First-principles data

r²SCAN predicts that interstitial He in TiAl3 (I4/mmm) has a total magnetic moment of the cell with one extra He atom relative to the pristine cell of 0.00 Bohr magnetons. r²SCAN gives He(i) in Al2(CN2)3 (C2/m) a total magnetic moment of the cell with one extra He atom relative to the pristine cell of 0.00 Bohr magnetons. r²SCAN gives He(i) in Zr4Ti5N10 (P-1) a total magnetic moment of the cell with one extra He atom relative to the pristine cell of 0.00 Bohr magnetons. r²SCAN gives He(i) in orthorhombic NaTaO3 (Pnma) a total magnetic moment of the cell with one extra He atom relative to the pristine cell of 0.00 Bohr magnetons. SCAN predicts that He(i) in HfO2 (R-3) has a total magnetic moment of the cell with one extra He atom relative to the pristine cell of 0.00 Bohr magnetons. r²SCAN gives interstitial He in Ta2S (P2/c) a total magnetic moment of the cell with one extra He atom relative to the pristine cell of 0.00 Bohr magnetons. r²SCAN gives He(i) in Ra2BaSrRu2O9 (P63/mmc) a total magnetic moment of the cell with one extra He atom relative to the pristine cell of 0.00 Bohr magnetons. r²SCAN predicts that He(i) in Sc5Pd9ZnSn4 (I-4) has a total magnetic moment of the cell with one extra He atom relative to the pristine cell of 0.00 Bohr magnetons. r²SCAN gives He(i) in Zr3C2Bi2 (R-3m) a total magnetic moment of the cell with one extra He atom relative to the pristine cell of 0.00 Bohr magnetons. r²SCAN gives interstitial He in Ni3CuGa6 (P3m1) a total magnetic moment of the cell with one extra He atom relative to the pristine cell of 0.00 Bohr magnetons. r²SCAN predicts that He(i) in Zr5Ti4N10 (Cmc21) has a total magnetic moment of the cell with one extra He atom relative to the pristine cell of 0.00 Bohr magnetons. r²SCAN predicts that He(i) in Rh6GeAs3 (P-6m2) has a total magnetic moment of the cell with one extra He atom relative to the pristine cell of 0.00 Bohr magnetons. revTPSS predicts that He(i) in Sc4Ir7As6 (Im-3m) has a total magnetic moment of the cell with one extra He atom relative to the pristine cell of 0.00 Bohr magnetons. r²SCAN predicts that He(i) in CaNi9Rh3Ge2As5 (Pm) has a total magnetic moment of the cell with one extra He atom relative to the pristine cell of 0.00 Bohr magnetons. r²SCAN gives He(i) in Ta6Ir2Pt5Sn7 (P1) a total magnetic moment of the cell with one extra He atom relative to the pristine cell of 0.00 Bohr magnetons. r²SCAN gives He(i) in ZrCuSiAs (P4/nmm) a total magnetic moment of the cell with one extra He atom relative to the pristine cell of 0.00 Bohr magnetons.